amorphous In-Zn oxide (In:Zn = 1:5), Zn atom (bonded to 5 O; to 4 O without the defect; 3.72 Å from the defect) at an O vacancy holding one H (charge -1; as H on metal; the missing O was bonded to 2 In and 2 Zn; nearest metals Zn at 1.8 Å, In at 2.3 Å, In at 2.4 Å, Zn at 2.7 Å and Zn at 3.6 Å)
functional: r2SCAN
remark: not checked against measurements; a learned potential made the glass; it may ionize in a larger cell; metals trap two of the electrons, and in HSE06 such forms are almost never as stable as charge +1; without the cell's charged background, about 0.2 eV higher per unit of positive charge; with the core hole its sign may differ
initial-state ΔBE(Zn 1s) vs. the Zn mean in the defect-free film: -0.01 eV
initial-state ΔBE(Zn 1s) vs. the same atom without the defect: 0.14 eV

amorphous In-Zn oxide (In:Zn = 1:2), Zn atom (bonded to 4 O; 2.46 Å from the defect) at an O vacancy holding two H (charge 0; as two H on metals; the missing O was bonded to 2 In and 1 Zn; nearest metals Zn at 1.8 Å, In at 1.9 Å, In at 2.4 Å, In at 3.1 Å and Zn at 3.6 Å)
functional: r2SCAN
remark: not checked against measurements; a learned potential made the glass; with the core hole its sign may differ
initial-state ΔBE(Zn 1s) vs. the Zn mean in the defect-free film: 0.05 eV
initial-state ΔBE(Zn 1s) vs. the same atom without the defect: 0.27 eV

amorphous oxide of In and Zn in the atomic ratio 1:3, Zn atom (bonded to 4 O; 3.82 Å from the defect) at interstitial H (charge +1; as a hydroxyl; nearest metals Zn at 2.4 Å, In at 2.5 Å, Zn at 2.5 Å, In at 2.6 Å and Zn at 3.0 Å)
functional: r2SCAN
remark: not checked against measurements; a learned potential made the glass; without the cell's charged background, about 0.2 eV higher per unit of positive charge; with the core hole its sign may differ
initial-state ΔBE(Zn 1s) vs. the Zn mean in the defect-free film: 0.10 eV
initial-state ΔBE(Zn 1s) vs. the same atom without the defect: 0.06 eV

amorphous oxide of In and Zn in the atomic ratio 2:1, Zn atom (bonded to 5 O; 2.79 Å from the defect) at interstitial H (charge -1; as a hydroxyl; nearest metals In at 2.4 Å, In at 2.7 Å, In at 2.7 Å, In at 2.8 Å and Zn at 2.8 Å)
functional: r2SCAN
remark: not checked against measurements; a learned potential made the glass; the structure isn't a minimum in HSE06; it may ionize in a larger cell; metals trap two of the electrons, and in HSE06 such forms are almost never as stable as charge +1; without the cell's charged background, about 0.2 eV higher per unit of positive charge; with the core hole its sign may differ
initial-state ΔBE(Zn 1s) vs. the Zn mean in the defect-free film: 0.01 eV
initial-state ΔBE(Zn 1s) vs. the same atom without the defect: -0.08 eV

amorphous In-Ga-Zn oxide (In:Ga:Zn = 10:1:1), Zn atom (bonded to 5 O; to 4 O without the defect; 2.52 Å from the defect) at an O vacancy holding two H (charge +2; as one H on metal and a hydroxyl; the missing O was bonded to 3 In and 1 Ga; nearest metals Ga at 1.8 Å, In at 2.2 Å, In at 2.5 Å, In at 2.8 Å and In at 3.6 Å)
functional: r2SCAN
remark: not checked against measurements; a learned potential made the glass; includes a lasting rearrangement of the glass; without the cell's charged background, about 0.2 eV higher per unit of positive charge; with the core hole its sign may differ
initial-state ΔBE(Zn 1s) vs. the Zn mean in the defect-free film: -0.24 eV
initial-state ΔBE(Zn 1s) vs. the same atom without the defect: -0.28 eV

amorphous 2:3:1 indium-gallium-zinc oxide, Zn atom (bonded to 5 O; 2.76 Å from the defect) at an O vacancy holding two H (charge +2; as one H on metal and a hydroxyl; the missing O was bonded to 1 In and 2 Ga; nearest metals Ga at 1.9 Å, In at 2.1 Å, Ga at 2.5 Å, In at 3.1 Å and Ga at 3.5 Å)
functional: r2SCAN
remark: not checked against measurements; a learned potential made the glass; without the cell's charged background, about 0.2 eV higher per unit of positive charge; with the core hole its sign may differ
initial-state ΔBE(Zn 1s) vs. the Zn mean in the defect-free film: -0.50 eV
initial-state ΔBE(Zn 1s) vs. the same atom without the defect: 0.11 eV

amorphous oxide of Ga and Zn in the atomic ratio 1:2, Zn atom (bonded to 4 O; 3.95 Å from the defect) at interstitial H (charge -1; as H on metal; nearest metals Zn at 1.7 Å, Zn at 1.8 Å, Zn at 2.7 Å, Zn at 3.0 Å and Zn at 3.3 Å)
functional: r2SCAN
remark: not checked against measurements; a learned potential made the glass; usually not the lowest form at this charge; includes a lasting rearrangement of the glass; without the cell's charged background, about 0.2 eV higher per unit of positive charge; with the core hole its sign may differ
initial-state ΔBE(Zn 1s) vs. the Zn mean in the defect-free film: 0.10 eV
initial-state ΔBE(Zn 1s) vs. the same atom without the defect: 0.08 eV

amorphous Ga-Zn oxide (Ga:Zn = 1:1), Zn atom (bonded to 4 O; 2.93 Å from the defect) at an O vacancy holding one H (charge -1; as H on metal; the missing O was bonded to 2 Ga and 1 Zn; nearest metals Ga at 1.2 Å, Ga at 1.7 Å, Zn at 2.7 Å, Ga at 3.5 Å and Zn at 3.6 Å)
functional: r2SCAN
remark: not checked against measurements; a learned potential made the glass; metals trap two of the electrons; without the cell's charged background, about 0.2 eV higher per unit of positive charge; with the core hole its sign may differ
initial-state ΔBE(Zn 1s) vs. the Zn mean in the defect-free film: -0.32 eV
initial-state ΔBE(Zn 1s) vs. the same atom without the defect: -0.14 eV